First-principles data

[r2SCAN+rVV10//rev-vdW-DF2] Al(CH3)3 adsorbed on Rh(211) already carrying 5.6 Cl adatoms per square nanometre, slab area 1.07 × 10⁻¹⁴ cm² per cell (remark: the same calculation in rev-vdW-DF2 missed its lab check on clean surfaces; a bond is so stretched that an adsorbate may be little more than its pieces; an adsorbed state may be short-lived; it may split as it lands; the slab's lower magnetic state isn't used): adsorption energy (negative if bound) = -2.30 eV, change in adsorption energy from the clean surface (positive if weaker) = 0.54 eV
[ωB97M-V//r2SCAN+rVV10] Si2H6 adsorbed on chlorinated monoclinic HfO2(-111), with 2.3 terminal Cl and 6.9 bridging Cl per nm², coverage 0.76 per nm², intact (remark: not checked against measurements): adsorption energy (negative if bound) = -0.37 eV